DFT results

crystal & space group & functional & S-wave velocity of the polycrystalline material [km s⁻¹] & Debye temperature from elastic constants [K] \\
\hline
ordered Si$_{0.5}$Ge$_{0.125}$Sn$_{0.375}$ & P2 & PBEsol & 2.937 & 330.8 \\
BiLi$_{2}$Te$_{4}$Y & P2/m & rev-vdW-DF2 & 1.896 & 203.1 \\
TaTi2Mo9 & Immm & EAM (force field) & 3.246 & 427.9 \\
CaO$_{3}$Pb & C2/m & PBEsol & 2.016 & 273.4 \\
CuPtY$_{2}$ & Amm2 & PBEsol & 1.887 & 228.4 \\
Mg2SiTe2Se2 & Fmm2 & PBEsol & 1.589 & 171.1 \\
Al$_{2}$GaP$_{3}$ & C222 & r2SCAN & 4.282 & 517.9 \\
Cd$_{3}$HgSe$_{5}$TeZn$_{2}$ & Cm & PBEsol & 1.731 & 192.7 \\
GaAl3As4 & Cm & PBEsol & 3.087 & 360.2 \\
ReVZr$_{2}$ & R-3m & PBEsol & 2.449 & 313.6 \\
ordered Sr$_{2}$Sb$_{0.75}$As$_{0.25}$ & Amm2 & PBEsol & 2.171 & 218.5 \\
InO$_{3}$Sb & Pna2$_{1}$ & PBEsol & 2.131 & 298.1 \\
ordered ZnSe$_{0.25}$Te$_{0.75}$ & Amm2 & PBEsol & 2.098 & 233.9 \\
ordered Zn$_{0.75}$Hg$_{0.25}$Se & Cm & PET-OMat-S+D3(BJ) (machine-learned potential) & 1.897 & 218.7 \\
Ag2Pd2Ni & P2/m & EAM (force field) & 1.944 & 264.7 \\
Ga5NAs4 & I-4 & HISS & 3.295 & 403.8 \\